First-principles data

* BeGeTe4Tl2 in I-42m, #121, In-for-Be substitution, 1 in 4: r2SCAN lattice constant a 8.584 Å, lattice constant c 6.777 Å, mean distance from the doped site to its 4 nearest neighbours 2.825 Å, change in volume per atom 2.180 %
* Co6Ti7 in R-3m, #166, neutral interstitial O, 52-atom cell: HSE06 density of states within about 0.4 eV of the Fermi level 0.685 states/eV per atom
* Al4Co2TaTi in P4mm, #99: HSE06 density of states within about 0.4 eV of the Fermi level 0.410 states/eV per atom
* NbIr3 in Pm-3m, (311) surface, 3.5 Å film: BLYP work function 4.0 eV
* Mg2Pt3Si in R-3m, #166, Ca-for-Mg substitution, 1 in 8: PBEsol density of states within about 0.4 eV of the Fermi level 0.279 states/eV per atom
* HfTe in P-6m2, #187: PBEsol density of states within about 0.4 eV of the Fermi level 0.189 states/eV per atom
* thortveitite (Sc2Si2O7) in C2/m: M06 theoretical widest gap near the Fermi level 6.989 eV, theoretical gap between filled and empty levels 6.989 eV
* (11-20)-oriented AuMn2N surface in R-3m, #166, 5.7 Å film: HISS theoretical band gap 0.0 eV
* (11-20)-oriented La2PdPt3Sn2 surface in P3m1, #156, 11.5 Å film: PBEsol surface energy 1.2 J/m2
* SrAu3Sn3 in Pmmn, (001) surface, 9.5 Å film: SOGGA (remark: doubtful) density of states within about 0.2 eV of the Fermi level 0.319 states/eV per atom
* Fe2PdPt5V in Fmm2, #42: MACE-MPA-0 (machine-learned potential) formation energy -0.3 eV/atom
* CGa2NV6 in C2/m, #12: PBEsol volume 12 Å³/atom